Calculated properties

Fe (space group Im$\bar{3}$m, #229), (100) cleavage with Sb replacing Fe atoms at the fracture plane, Γ_Sb = 3.22 nm⁻² (1 per 4 primitive 2D cells), cell charge q = 0, cleaved between atomic planes spaced by 1.39 Å; r²SCAN on rescaled PBEsol geometries (remark: not checked against measurements); change in the work of rigid separation from the pure host value, per antimony atom -1.60 eV; rigid-block cohesive strength estimated at the separation of maximum traction in PBEsol 26.6 GPa; relative change in maximum cleavage stress compared with the pristine crystal, estimated at the PBEsol peak-stress separation -17.5 %
CoSi2 (space group Fm-3m), cleavage through a sheet of Sb on Si sites in the (111) plane, fluorite-type structure, 2.05 Sb per nm² or 1 per 4 primitive cells of the plane, neutral cell, cut between atomic planes 1.53 Å apart, with Si outermost on both sides; r²SCAN+rVV10 on r²SCAN geometries (remark: not checked against measurements); change in the work of rigid separation from the pure host value, per antimony atom -1.67 eV; maximum traction under rigid separation (estimated at the r2SCAN peak-traction opening) 27.1 GPa; estimated change in peak cohesive stress (σ$_{max}$ − σ$_{max}$,pure)/σ$_{max}$,pure at the r2SCAN peak-traction opening -14.7 %